Computed values

Compound	System	Method	Remark	Core-level Ru 3d5/2 binding-energy shift (relative to the substrate's own line) [eV]
clean RuAl(110)	surface Ru atom (bonded to 6 Al and 4 Ru, and to C of the adsorbate; 0.1 Å above the adsorbate-free surface's top heavy atom; one of 2 alike) beside intact adsorbed CF, adsorption density 1.00 nm⁻²	RPBE ΔSCF on r2SCAN+rVV10 geometries	its lab check passed, but had no case like this; at best metastable, as a reacted form is lower	0.42